Simulation summary

C15 ScAl2 [Fd-3m] / MS2 / enthalpy of formation -0.49 eV atom⁻¹; vs experimental value: formation enthalpy = -141.6 kJ/mol (reaction calorimetry)
Ba2V4Te3O18 [C2/c, No. 15] / r2SCAN+D3 / length of lattice vector a 19.750 Å / lattice constant b 5.581 Å / c 14.756 Å / β angle 98.99 deg